Simulation summary

Task: estimate the r2SCAN+rVV10 result for K5RbBr6 in C2/m, no. 12.
Answer: energy spacing of the two uppermost valence bands 0.00 eV

Task: estimate the r²SCAN result for TlKSb2O4 in C2, no. 5.
Answer: energy spacing of the two uppermost valence bands 0.64 eV

Q: What does r2SCAN+rVV10 give for HgAg2SiSe3S in Cm, no. 8?
A: The energy spacing of the two uppermost valence bands is 0.22 eV.

Q: What does r²SCAN give for ZrAgHoS4 in Imma, no. 74?
A: The energy spacing of the two uppermost valence bands is 0.08 eV.

Task: estimate the r²SCAN result for LaNaP2O7 in Pnma, no. 62.
Answer: energy spacing of the two uppermost valence bands 0.00 eV

Task: estimate the r²SCAN result for CaB4Se7 in Pmn2_1, no. 31.
Answer: energy spacing of the two uppermost valence bands 0.00 eV

Task: estimate the r2SCAN+rVV10 result for ZnHgTe2 in I-42d, no. 122.
Answer: energy spacing of the two uppermost valence bands 0.00 eV

Task: estimate the r2SCAN+rVV10 result for TmEr2Na3Te6 in C2/m, no. 12.
Answer: energy spacing of the two uppermost valence bands 0.00 eV

Q: What does r2SCAN+rVV10 give for MgLiCsS2 in C2/m, no. 12?
A: The energy spacing of the two uppermost valence bands is 0.00 eV.

Q: What does r2SCAN+rVV10 give for Rb2TlZnCl5 in I4/mcm?
A: The energy spacing of the two uppermost valence bands is 0.18 eV.

Task: estimate the r²SCAN result for SnIn2Rb2O6 in C2/m, no. 12.
Answer: energy spacing of the two uppermost valence bands 0.00 eV

Task: estimate the r2SCAN+rVV10 result for RbAs4O6F in P6/mmm, no. 191.
Answer: energy spacing of the two uppermost valence bands 0.03 eV

Task: estimate the r²SCAN result for PtRb2Cl2F4 in I4/mmm, no. 139.
Answer: energy spacing of the two uppermost valence bands 0.00 eV

Q: What does r²SCAN give for CsScO2 in I-42d?
A: The energy spacing of the two uppermost valence bands is 0.00 eV.

Q: What does r²SCAN give for RbGeIO6 in P312, no. 149?
A: The energy spacing of the two uppermost valence bands is 0.00 eV.

Q: What does r²SCAN give for GaInF4 in C2/m, no. 12?
A: The energy spacing of the two uppermost valence bands is 1.41 eV.

Q: What does r2SCAN+rVV10 give for Ba2GeS4 in P2_1/m, no. 11?
A: The energy spacing of the two uppermost valence bands is 0.10 eV.

Task: estimate the r²SCAN result for HfCuRbSe2S in Cmcm, no. 63.
Answer: energy spacing of the two uppermost valence bands 0.30 eV

Task: estimate the r²SCAN result for CsAlBP2O9H in P2_1/c, no. 14.
Answer: energy spacing of the two uppermost valence bands 0.00 eV

Task: estimate the r2SCAN+rVV10 result for BiRbH2F8 in P-1, no. 2.
Answer: energy spacing of the two uppermost valence bands 0.08 eV

Task: estimate the r2SCAN+rVV10 result for C12H12BrIO2 in P-1, no. 2.
Answer: energy spacing of the two uppermost valence bands 0.00 eV

Q: What does r2SCAN+rVV10 give for AuI7 in P-1?
A: The energy spacing of the two uppermost valence bands is 0.11 eV.

Q: What does r²SCAN give for V2MgTe2O10 in P-1, no. 2?
A: The energy spacing of the two uppermost valence bands is 0.51 eV.

Task: estimate the r2SCAN+rVV10 result for Ta3TeI7 in P6_3mc, no. 186.
Answer: energy spacing of the two uppermost valence bands 0.00 eV

Task: estimate the r²SCAN result for Hg4OF6 in P6_3mc, no. 186.
Answer: energy spacing of the two uppermost valence bands 0.00 eV

Q: What does r²SCAN give for ThNd2PN5 in I4/mcm, no. 140?
A: The energy spacing of the two uppermost valence bands is 0.00 eV.

Q: What does r2SCAN+rVV10 give for CuCsPo in C2/m, no. 12?
A: The energy spacing of the two uppermost valence bands is 0.77 eV.

Task: estimate the r2SCAN+rVV10 result for C30H18N4 in P-1, no. 2.
Answer: energy spacing of the two uppermost valence bands 0.57 eV

Task: estimate the r²SCAN result for Ba(BF4)2 in C2/m.
Answer: energy spacing of the two uppermost valence bands 0.02 eV

Q: What does r²SCAN give for Ga2CaSe2S2 in Cccm, no. 66?
A: The energy spacing of the two uppermost valence bands is 0.00 eV.

Task: estimate the r2SCAN+rVV10 result for TaAgBaSe4 in P2_1/m, no. 11.
Answer: energy spacing of the two uppermost valence bands 0.05 eV

Task: estimate the r2SCAN+rVV10 result for C8H16N4S2 in C2/c, no. 15.
Answer: energy spacing of the two uppermost valence bands 0.00 eV